| crystal | symmetry | system | functional | remark | result |
|---|---|---|---|---|---|
| pair of neutral K and Pt atoms in vacuum | - | pair energy minus the sum of the isolated-atom energies, lowest state found | scalar-relativistic PBE0 | not checked against measurements | V(r = 0.3 Å) 8502.1 eV; V(r = 0.35 Å) 5708.9 eV; V(r = 0.4 Å) 3941.8 eV; V(r = 0.45 Å) 2781.5 eV; V(r = 0.5 Å) 2011.5 eV; V(r = 0.6 Å) 1123.8 eV |
| amorphous In-Zn-O with In:Zn = 5:1 | - | O atom (neighbours Zn at 2.05 Å (which has 4 O), In at 2.09 Å (6 O), In at 2.09 Å (6 O), In at 2.19 Å (6 O)), quenched structure 2, no defects | HSE06 ΔSCF on r²SCAN geometries | not checked against measurements; a learned potential made the glass | O 1s XPS binding energy shift vs. the mean over O atoms in the defect-free film 0.07 eV |
| monoclinic indium gallium zinc oxide | P2/m | substitutional S on the O site, ordered-cation model, O site with local environment In×3, Zn×1, mean 2.12 Å, N↑ − N↓ equivalent to 0 μB at q = +4 and 1 μB at q = +3 | r2SCAN meta-GGA | it has rearranged away from the named sites; one charge is never the lowest (negative U); an unsure charge correction; one vibration describes it poorly; such values missed their lab check | effective phonon energy ħΩ in charge state +4, along the +4/+3 configuration coordinate 35 meV; effective phonon energy ħΩ in charge state +3, along the +4/+3 configuration coordinate 15 meV |
| bare TiSi₂(001) in the C54 phase | - | reaction [C2H5O]* + HfCl4 → Cl* + [C2H5O]HfCl3 at a full inhibitor layer of ethanol (bound by EtOH → C2H5O* + H*; 5.1 per nm²), surface cell area 1.57 nm² | r²SCAN+rVV10 | the slab has a lower form | reacting Hf–O bond distance at the saddle point 2.14 angstrom; reacting Hf–Cl bond distance at the saddle point 3.01 angstrom; reacting Cl–Si bond distance at the saddle point 2.19 angstrom |
| B2 RuAl | Pm-3m | Mo on Ru's site | DFT (PBEsol) | not checked against measurements | trace of the relaxation volume tensor 3.7 Å³; slope of the defect formation energy versus biaxial strain in the (001) plane (tensile positive) -54 meV/%; strain coefficient of the formation energy for uniaxial stress along [100], tension positive -18 meV/% |
| manganese replacing one host atom in the outermost plane of the aluminum (111) surface | - | - | rev-vdW-DF2 | - | perpendicular height of manganese measured from the outermost atoms of the clean surface -0.27 angstrom; distance of Mn from the ideal lattice position 0.27 angstrom; shortest Mn–Al distance 2.64 angstrom; Bader charge of the manganese atom -0.43 e; change in the slab's magnetic moment 2.8 μB; maximum relaxation distance of any host atom 0.08 angstrom |
| tetragonal moly disilicide | I4/mmm | free-standing (001) slab, 0.78 nm thick,, 6 atomic planes, both sides ending in Si 1.29 Å above the adjacent Mo plane as cut, ordered O overlayer adsorbed on the upper side at 9.7 atoms nm⁻², current in the [010] direction at 300 K | RPBE on rescaled r²SCAN geometries | not checked against measurements; partly reconstructed from the ideal cut | ballistic Landauer conductance per width 2.91 G₀/nm; G_ballistic/A 0.286 ×10¹⁵ S/m²; ballistic conductance per unit area normalised by its bulk value 2.56; electrical conductivity normalized to the bulk value for the same constant relaxation time 1.27 |
| reaction Ru(C2H5)Cp(CO)2* + O* → Ru(CH3CH)Cp(CO)2* + OH* on Ru(0001) | - | - | optB88-vdW//rev-vdW-DF2 | this method puts whole depositions too far uphill | ΔE_rxn (species adsorbed separately) 0.22 eV |
| In(OH)₂(H₂O)–NH₂ + H₃O⁺(aq) (In–N acid hydrolysis, InN cluster model) | - | explicit solvation by 3 extra waters, 1 molar etchant, hydrolytic mechanism | PBE0-D3(BJ)/SMD//B3LYP-D4 | this method missed its lab check; the metal has fewer neighbors than in many solids, so may react far more easily than its film; the metal may hold too few waters; ωB97M-V's barriers on metals are below measured ones | Gibbs free energy barrier at 25 °C (largest rise from the reactants or any preceding minimum) 54.7 kJ/mol; log10 of the Eyring rate constant per bond (s⁻¹) at 25 °C and 1 M etchant 3.2 |
| hexagonal Be2 Re1 | P6₃/mmc | single-crystalline, specularity parameter p = 0, average over crystal orientations | r²SCAN + spin-orbit coupling + a Boltzmann size-effect model | not checked against measurements; its bulk resistivity comes from a calculation that missed its lab check | thin-film resistivity at 295 K and 5 nm thickness 27.3 uOhm cm; thin-film resistivity at 295 K and 10 nm thickness 22.1 uOhm cm; thin-film resistivity at 295 K and 20 nm thickness 19.5 uOhm cm; thin-film resistivity at 295 K and 50 nm thickness 18.0 uOhm cm |
| Si(110) with H termination away from the reaction site | - | reaction GeH4(g) → GeH3* + H* (dissociative adsorption; GeH3 goes to the Si atom and H to the Ge atom) at two bonded surface atoms (bare Si and bare Ge), 1.25 nm² supercell | rev-vdW-DF2//r²SCAN+rVV10 | not checked against measurements; one fragment hasn't reached its own site; other bonds change too | E_rxn (product vs. separated reactants) -0.66 eV |
| interstitially incorporated Ta in amorphous Ru₅₀Ta₅₀ | - | atom relaxed after insertion at the largest voids, unweighted mean over sites | PBEsol on r²SCAN geometries | not checked against measurements; a learned potential made the glass | solution energy referenced to bulk Ta 0.59 eV; solution energy at the saddle point of the lowest-barrier hop, relative to bulk Ta 1.88 eV |